Calculated properties

Task: estimate the DFT (PBEsol) result for TiVMo2Pd2 (#74).
Answer: atomic volume 14.7 Å³ per atom

Q: What does DFT (PBEsol) give for a V(Ga)× center (site 1 of 6) in Ga6P3AsSb2 (#156) (36-atom cell, from the pure elements) (remark: doubtful)?
A: The E_form is 1.95 eV.

Q: What does DFT (r2SCAN) give for a (100) slab of vanadium dioxide (#2) (9.2 Å film)?
A: The mean NN distance is 1.741 angstrom, the geometric slab thickness excluding atomic radii is 6.620 angstrom and the shortest interatomic distance is 1.679 angstrom.

Q: What does r²SCAN+rVV10 give for Mg4Sc5Rh (P4/mmm)?
A: The enthalpy of formation is -0.24 eV atom⁻¹.

Task: estimate the DFT (LDA) result for a Bi(Sn) center in Pb2Sn2Se3Te (#47) (1 in 8) (remark: doubtful: it includes the strain energy of another functional's geometry).
Answer: substitution energy 0.56 eV

Q: What does DFT (r2SCAN) give for a (10-10) slab of MgIn6Sn2 (#164) (9.0 Å film) (remark: doubtful: it includes the strain energy of another functional's geometry)?
A: The γ_surf is 0.25 J/m^2.

Q: What does DFT (r2SCAN) give for a V(O)× center (site 6 of 7) in K2Cu3Ge5O14 (#2) (48-atom cell)?
A: The average outward relaxation of the first-neighbor shell around the defect is -0.177 angstrom and the largest displacement of a host atom is 0.640 angstrom.

Q: What does PET-OMAD-S+D3(BJ) (machine-learned potential) give for a 2D slab of In6TeS3Se2 (#8) (2 layers)?
A: The cleaving energy is 0.48 J/m^2.

Task: estimate the DFT (r2SCAN) result for a Si(P) center (next to 4 In) in In4GaP4As (#119) (1 in 12).
Answer: a 4.124 angstrom, c-axis lattice parameter 29.67 angstrom, average bond length at the dopant site (4 nearest neighbors) 2.553 angstrom and ΔV/V (per-atom volumes) 0.495 %

Task: estimate the DFT (r2SCAN) result for cesium nickel bromide (#194).
Answer: maximum spin magnetic moment on a single atom 1.549 μB

Task: estimate the hybrid DFT (HSE06) result for a Cl(S) center in CsCuS (#63) (1 in 12).
Answer: substitution energy 1.25 eV

Task: estimate the hybrid DFT (HSE06) result for a (100) slab of YAgSe2 (#113) (6.6 Å film).
Answer: calculated minimum direct band gap 3.308 eV

Task: estimate the PET-OMat-S (machine-learned potential) result for a (010) slab of TiNiAl6 (#12) (5.9 Å film).
Answer: γ_surf 1.28 J/m^2

Task: estimate the DFT (r2SCAN) result for W5Ta4 (#139).
Answer: atomic volume 16.8 Å³ per atom

Q: What does MS-PBEl give for a (100) slab of Hf2RuGe2 (#127) (12.8 Å film) (remark: doubtful: it includes the strain energy of another functional's geometry)?
A: The γ_surf is 2.04 J/m^2.

Q: What does DFT (r2SCAN) give for a (100) slab of RaSr2F6 (#139) (8.4 Å film)?
A: The calculated bandgap is 6.14 eV.

Task: estimate the rVV10 result for a sheet of Hf3VSe6Te2 (Pm) (1 layer).
Answer: enthalpy of formation -0.85 eV atom⁻¹

Q: What does PET-OMAD-S (machine-learned potential) give for a Zn(Mg) center in Ba2MgAu (#160) (1 in 7)?
A: The substitution energy is -0.22 eV.

Q: What does DFT (PBEsol) give for a (001) slab of AuInTe2 (#121) (20.7 Å film)?
A: The CBM depth below vacuum is 4.26 eV.

Q: What does hybrid DFT (HSE06) give for a (100) slab of Ag3PTe4 (#31) (4.3 Å film)?
A: The calculated bandgap is 1.21 eV.

Task: estimate the DFT (r2SCAN) result for a (100) slab of Hf2Ir (#139) (4.9 Å film).
Answer: density of states N(E) averaged over approximately E_F ± 0.2 eV 1.149 states/eV per atom

Q: What does DFT (LDA) give for Mo substituting for Ta in K2TaRuO6 (Fm-3m) (1 in 4) (remark: not the ground state; doubtful: it includes the strain energy of another functional's geometry)?
A: The substitution energy is 2.52 eV.

Q: What does r²SCAN+rVV10 give for a neutral Ge-on-Cu antisite (12-fold site) in Ti3Cu4Ge2 (P31m) (27-atom cell, from the pure elements)?
A: The E_form is 0.28 eV.

Q: What does BEEF-vdW give for a neutral S vacancy (site 1 of 2) in K2CdSnS4 (C2) (32-atom cell, from the pure elements) (remark: doubtful: it includes the strain energy of another functional's geometry)?
A: The E_form is 1.56 eV.